| crystal | system | functional | remark | result |
|---|---|---|---|---|
| the reaction C2H5* + O* → CH3CH* + OH* on Ir(111) | - | harmonic transition-state theory on optB88-vdW//rev-vdW-DF2 | the same calculation in rev-vdW-DF2 missed its lab check on barriers | log10 of the forward rate constant in s⁻¹ (200 °C, per site at unit coverages) 1.1; log10 of the forward rate constant in s⁻¹ (300 °C, per site at unit coverages) 3.2; log10 of the forward rate constant in s⁻¹ (400 °C, per site at unit coverages) 4.6; log10 of the backward rate constant in s⁻¹ (300 °C, per site at unit coverages) 4.7 |
| the reaction CCHCHC* → CHCHC* + C* on Al-terminated γ-TiAl(110) | - | harmonic transition-state theory on r²SCAN+rVV10//rev-vdW-DF2 | the same calculation in rev-vdW-DF2 missed its lab check on barriers; the slab's lower magnetic state isn't used | log10 of the forward rate constant in s⁻¹ (200 °C) -3.3; log10 of the forward rate constant in s⁻¹ (300 °C) -0.5; log10 of the forward rate constant in s⁻¹ (400 °C) 1.5; log10 of the backward rate constant in s⁻¹ (300 °C, per site at unit coverages) 2.6 |
| hfac* + CH₃CH₂OH* → Hhfac* + CH₃CH₂O* on Rh(111) | Hhfac: hexafluoroacetylacetone (enol), hfac: hexafluoroacetylacetonate | harmonic transition-state theory on optB88-vdW//rev-vdW-DF2 | the same calculation in rev-vdW-DF2 missed its lab check on barriers; a lower minimum lies just before the saddle | log10 of the forward rate constant in s⁻¹ (200 °C, per site at unit coverages) 10.9; log10 of the forward rate constant in s⁻¹ (300 °C, per site at unit coverages) 11.0; log10 of the forward rate constant in s⁻¹ (400 °C, per site at unit coverages) 11.0 |
| the reaction SiBr2CH3* → CH3* + SiBr2* on Si-terminated tetragonal WSi2(112) | - | harmonic transition-state theory on optB88-vdW//rev-vdW-DF2 | the same calculation in rev-vdW-DF2 missed its lab check on barriers; only an estimate, as no saddle converged | log10 of the forward rate constant in s⁻¹ (200 °C) 0.6; log10 of the forward rate constant in s⁻¹ (300 °C) 2.7; log10 of the forward rate constant in s⁻¹ (400 °C) 4.1; log10 of the backward rate constant in s⁻¹ (300 °C, per site at unit coverages) 0.9 |
| reaction of adsorbed MoCl₅ with adsorbed H to form adsorbed MoCl₄ and adsorbed HCl on the Si-terminated (112) surface of MoSi₂ in the tetragonal structure | - | harmonic transition-state theory on rev-vdW-DF2 | this method missed its lab check on barriers; only an estimate, as no saddle converged | log10 of the forward rate constant in s⁻¹ (200 °C, per site at unit coverages) -6.1; log10 of the forward rate constant in s⁻¹ (300 °C, per site at unit coverages) -2.6; log10 of the forward rate constant in s⁻¹ (400 °C, per site at unit coverages) -0.1; log10 of the backward rate constant in s⁻¹ (300 °C, per site at unit coverages) 5.8 |
| step in which adsorbed RuO₃(OH) and adsorbed H react to give adsorbed RuO₃ and adsorbed H₂O on Ru(10-11) | - | harmonic transition-state theory on r²SCAN+rVV10//rev-vdW-DF2 | the same calculation in rev-vdW-DF2 missed its lab check on barriers; a bond is so stretched that an adsorbate may be little more than its pieces; the saddle is only one stage's, and another may be higher; the barrier may be far too high, as the path may not begin at the reactant's lowest pose; the path may not begin at the reactant's pose; DFT didn't follow the whole path | log10 of the forward rate constant in s⁻¹ (200 °C, per site at unit coverages) -0.3; log10 of the forward rate constant in s⁻¹ (300 °C, per site at unit coverages) 2.0; log10 of the forward rate constant in s⁻¹ (400 °C, per site at unit coverages) 3.7 |
| reaction Ta(N(CH3)2)(NH)* → Ta(N(CH3)2)N* + H* on N-terminated ε-TaN(10-11) | - | harmonic transition-state theory on optB88-vdW//rev-vdW-DF2 | the same calculation in rev-vdW-DF2 missed its lab check on barriers | log10 of the forward rate constant in s⁻¹ (200 °C) 6.6; log10 of the forward rate constant in s⁻¹ (300 °C) 7.9; log10 of the forward rate constant in s⁻¹ (400 °C) 8.9; log10 of the backward rate constant in s⁻¹ (300 °C, per site at unit coverages) -0.1 |
| reaction Mo(N(CH3)2)* → Mo* + N(CH3)2* on Mo(110) precovered with 10.7 O per nm² | cell cross-section 1.12 nm^2 | harmonic transition-state theory on RPBE//rev-vdW-DF2 | the layer rearranges into a higher form than its reference, and a lower one may exist; the layer has a lower arrangement that the search missed; the barrier may be too high, as the path starts above the reactants' lowest state | log10 of the forward rate constant in s⁻¹ (200 °C) -5.6; log10 of the forward rate constant in s⁻¹ (300 °C) -2.3; log10 of the forward rate constant in s⁻¹ (400 °C) 0.0 |